[DFT (r2SCAN)] Sr2CrTaO6 in P4/mbm (remark: not the ground state; doubtful): directionally averaged hole effective mass (harmonic mean) = 2.761 m_0
[DFT (LDA)] MnC4N6 in P42/mnm (remark: not the ground state; doubtful): directionally averaged hole effective mass (harmonic mean) = 6.380 m_0
[r²SCAN+rVV10] GeH2F2 in C2/m (remark: doubtful): directionally averaged hole effective mass (harmonic mean) = 2.286 m_0
[MVS] InIrNbLi in F-43m: directionally averaged hole effective mass (harmonic mean) = 0.265 m_0
[OFR2] Ag2S in Cmcm: directionally averaged hole effective mass (harmonic mean) = 0.511 m_0; vs observed: Ag2S (α, acanthite, P21/c): hole mass 1.096 m_e (polycrystal)
[r²SCAN+D3(BJ)-ATM] C3H7NO2Te in P212121 (remark: doubtful): directionally averaged hole effective mass (harmonic mean) = 6.220 m_0
[DFT (LDA)] SrO in Pm-3m (remark: doubtful): directionally averaged hole effective mass (harmonic mean) = 0.702 m_0
[DFT (r2SCAN)] MgHg2ZnTe4 in P-4m2, +1% uniaxial strain along [001], other dimensions held: directionally averaged hole effective mass (harmonic mean) = 0.157 m_0, energy relative to the unstrained structure = 0.556 meV/atom, uniaxial stress (+ tensile, − compressive) = 0.533 GPa
[r²SCAN+rVV10] NbMn2CoO6 in P1: directionally averaged hole effective mass (harmonic mean) = 2.924 m_0, largest on-site spin moment = 4.177 μB
[DFT (PBEsol)] TaRbP2O8 in C2/m, +1.5% strain applied along the [001] axis (remark: doubtful): directionally averaged hole effective mass (harmonic mean) = 3.316 m_0
[TM] RuLi5O4 in C2/m: directionally averaged hole effective mass (harmonic mean) = 2.451 m_0, largest on-site spin moment = 2.181 μB
[WC] ordered W0.5Mo0.5S1.5Se0.5, sheet, uniaxial strain of +2% in the sheet plane, transverse to the shortest primitive vector, no Poisson relaxation: directionally averaged hole effective mass (harmonic mean) = 2.553 m_0